Computed values

* lithium indium oxide in R-3m, no. 166: LDA (remark: doubtful) hole mass (harmonic mean over directions) 1.039 m_e
* Si2TiO6 in I4/mmm: PBEsol density 4.455 g/cm³, mean distance to the nearest neighbour 1.989 Å, lattice constant a 3.269 Å, lattice constant c 13.95 Å, mean distance from the Si site to its 8 nearest neighbours 1.986 Å
* Sn2Pb6Se5Te3 in Pm: r²SCAN+rVV10 (remark: doubtful: it includes the strain energy of another functional's geometry) formation energy -0.52 eV per atom
* W4SSe7 in P3m1: LDA hole mass (harmonic mean over directions) 1.085 m_e
* SnSi7 in I-42m: HSE06@PBE calculated smallest direct gap 1.149 eV
* GaInSeS in P3m1, no. 156, pressurized to 1 GPa: HSE06 calculated band gap 1.48 eV
* hafnium tantalum carbide (HfTa3C4) in Pm-3m, no. 221, (111) in-plane biaxial strain of +2%: RPBE density of states within about 0.2 eV of the Fermi level 0.297 states/eV per atom, energy relative to the unstrained cell 16.04 meV/atom, mean in-plane stress, positive in tension 10.87 GPa
* NbTaAsP in Pmm2, no. 25, (001) in-plane biaxial strain of -0.75%: r2SCAN longest distance from As to its first shell of neighbours 2.612 Å, strain normal to the (001) plane 0.697 %
* magnesium zinc oxide (MgZnO2) in R-3m, no. 166, (0001) in-plane biaxial strain of +2.25%: PBE hole mass (harmonic mean over directions) 1.223 m_e, energy relative to the unstrained cell 9.727 meV/atom, mean in-plane stress, positive in tension 7.002 GPa
* aluminum tantalum nitride (Al3Ta3N8) in P-6, no. 174, pressurized to 10 GPa: HSE06@PBE calculated band gap 2.04 eV
* TaWAl6 intermetallic in C2/m, no. 12: PET-MAD-S 1.6 (machine-learned potential) formation energy -0.30 eV per atom
* titanium orthosilicate in F-43m, no. 216: HSE06 calculated band gap 5.88 eV